Computed values

Formula	Symmetry	System	Method	Remark	Result
Fe$_2$RhCo	P4/mmm, #123	-	PW91	-	density of states within about 0.2 eV of the Fermi energy 0.887 states/eV per atom; mean Fermi speed 2.779 10⁵ m/s; spin polarisation in the vicinity of the Fermi level -65.56 %; largest local spin magnetic moment μ$_{spin}$ 2.876 μB
HfZr	P$\bar{6}$m2, #187	+3% (0001) biaxial strain, out-of-plane dimension fixed	DFT (r2SCAN)	-	density of states within about 0.2 eV of the Fermi energy 0.767 states/eV per atom; mean Fermi speed 3.788 10⁵ m/s
copper(II) oxide	-	two-dimensional (2D) nanosheet	DFT (PBEsol)	-	density of states within about 0.2 eV of the Fermi energy 0.432 states/eV per atom; average in-plane Young's modulus of the sheet 84.92 N/m
CuTi	Pm-3m	on the lattice of CuZr	DFT (PBEsol)	doubtful	density of states within about 0.2 eV of the Fermi energy 0.877 states/eV per atom; mean Fermi speed 2.769 10⁵ m/s; spin polarisation in the vicinity of the Fermi level 1.58 %; largest local spin magnetic moment μ$_{spin}$ 0.640 μB
InGaSbCl	P3m1	at 2 GPa	rev-vdW-DF2	-	density of states within about 0.2 eV of the Fermi energy 0.329 states/eV per atom
IrMoO5	Amm2	+2.4% biaxial strain in the (001) plane	DFT (PBEsol)	-	density of states within about 0.2 eV of the Fermi energy 0.303 states/eV per atom; total energy per atom referenced to zero strain 23.33 meV atom⁻¹; half-trace of the in-plane stress tensor (compression negative) 12.01 GPa
HfTa2NbN4	Cmmm	at 6 GPa	DFT (PBE)	-	density of states within about 0.2 eV of the Fermi energy 0.376 states/eV per atom
WC-type vanadium mononitride	P$\bar{6}$m2, #187	-	LAK	doubtful	density of states within about 0.2 eV of the Fermi energy 0.093 states/eV per atom
ScTiBiAlO$_6$	R3, #146	-	DFT-LDA	-	density of states within about 0.2 eV of the Fermi energy 0.394 states/eV per atom; largest local spin magnetic moment μ$_{spin}$ 0.000 μB
AlSb	Pmmn	-	WC	-	density of states within about 0.2 eV of the Fermi energy 0.498 states/eV per atom; mean Fermi speed 7.205 10⁵ m/s
NbPF	P-6m2	-	PBE+D3(BJ)	-	density of states within about 0.2 eV of the Fermi energy 0.423 states/eV per atom
LaScAlN$_3$	P3m1, #156	in the unit cell of YScAlN$_3$	DFT (PBE)	-	density of states within about 0.2 eV of the Fermi energy 0.062 states/eV per atom